ordered Cd0.25Zn0.75O [R-3m], +2% biaxial strain in the (0001) plane, other dimensions held by r²SCAN => onset of strong absorption (10 per μm) 2.788 eV, reflectance at 589 nm 18.57 %, refractive index at 589 nm 2.499, extinction coefficient at 589 nm 0.180, refractive index at 193 nm 2.074, extinction coefficient at 193 nm 0.826
Sn2Cd2S3Se [R-3m] by PET-OMAD-S (machine-learned potential) (remark: without LO-TO splitting) => top optical phonon 236 cm-1
MgZn6S6Se [R3m] by r²SCAN => mean electron mass 0.19 m_e
carbon dioxide (CO2) [Pa-3] by HSE06+D3 => lattice constant a 5.663 Å, density 1.609 g/cm³, mean distance to the nearest neighbour 1.162 Å, shortest distance from C to another atom 1.162 Å; vs observed: a = 5.62 Å, density 1.6 g/cm³ (solid)
La6InPb2 [P-62m] by PET-OMat-S (machine-learned potential) => energy of formation -0.4 eV/atom
orthorhombic CaZrO3 [Pnma] by HSE06+BSE => binding energy of the lowest direct exciton 0.604 eV, energy of the lowest bright exciton 5.098 eV, refractive index at 589 nm with excitons 2.096; vs observed: refractive index 2.05 (orthorhombic perovskite, at 589 nm, least principal value)
SnSr2Ba2S5 [P1] by ωB97X => calculated band gap 6.6 eV
ZnMnBa2O2SeS [P3m1] by SOGGA => net moment 0.6 μB/atom